Simulation summary

Calculations on a complex of an antimony-on-tin substitution and a nitrogen-on-oxygen substitution in cassiterite (tin(IV) oxide) (charge +1, spin 1/2, about Cs symmetry, nucleus: Sn with 5 O at 2.02 to 2.07 Å and 1 N at 2.14 Å, 2.14 Å from the atom with the most spin) with r2SCAN on HSE06 geometries (remark: the isotropic part lacks core polarization) yield an isotropic component of the tin-119 hyperfine tensor of 243 MHz and an anisotropic ¹¹⁹Sn hyperfine coupling constant b (A∥ = a + 2b) of 9.09 MHz.